Crystal & Symmetry & Functional & Remark & Result \\
\hline
ErNi2Ge2 & I4/mmm & HSE06 hybrid DFT & - & total magnetic moment per atom 0.62 μB per atom \\
AgAuCuGa2 & Fmm2 & DFT (PBEsol) & doubtful: it relaxed to a cell whose proportions differ from the given one's by over 8% & density of states within about 0.4 eV of the Fermi energy 0.293 states/eV per atom; ΔE_mix vs. I4mm Ag2CuGa2 and I4mm Au2CuGa2 -13.28 meV atom⁻¹ \\
Mn3Fe4Co & Pmm2 & r2SCAN meta-GGA & doubtful: the cell isn't fully relaxed & density of states within about 0.4 eV of the Fermi energy 0.616 states/eV per atom; spin polarization P close to the Fermi level -42.41 %; Hill shear modulus 52.49 GPa; E_Hill 140.2 GPa; Γ-point frequency of the computational cell's topmost phonon branch 303.3 cm-1; maximum spin magnetic moment on a single atom 3.629 μB \\
NbW2 & P-3m1 & r2SCAN+SOC & - & cell volume per atom 16.5 Å^3/atom \\